First-principles data

We ran vdW-DF-cx on ordered W0.5Mo0.5O3 (P4/n, no. 85) (ε_[100] = -1.5%, uniaxial) (remark: doubtful) and found that its hole mass (harmonic mean over directions) is 0.960 m_e.
When Se (P3121) is calculated with PBE+D3, the calculated smallest direct gap is 0.687 eV. In the lab, Se (β, P21/c) shows a band gap of 1.74 eV.
We ran DFT-LDA on α-tungsten monoboride (I41/amd, no. 141) (under biaxial strain of -3% in the (001) plane) and found that its density of states within about 0.2 eV of the Fermi level is 0.290 states/eV per atom and its mean in-plane stress, positive in tension is -21.06 GPa.
When W2MoSi6 (C222, no. 21) (ε_[100] = +3%, uniaxial) is calculated with DFT (PBEsol), the lattice constant a is 4.713 Å, the lattice constant b is 7.917 Å, the lattice constant c is 6.536 Å, the density is 8.608 g/cm³, the mean distance to the nearest neighbour is 2.549 Å and the shortest distance from Mo to its first shell of neighbours is 2.564 Å.